Calculated properties

- P63mc BeO(10-10) on P42/mnm IrO2(101): r2SCAN+rVV10 (remark: this method missed its lab check) static permittivity of the film along the normal 6.70
- R3c LiTaO₃ (112̄0) on top of Fm3̄m Rh (110): r2SCAN+rVV10 (remark: it rests on a soft mode; this method missed its lab check) static permittivity of the film along the normal 51.3